Computed values

Compound & Symmetry & Theory & WGP extinction ratio at 193 nm [dB] & WGP transmittance at 193 nm [%] \\
\hline
orthorhombic SrMg$_4$Ni & #51 & Meep, on r2SCAN & -1.5 & 13 \\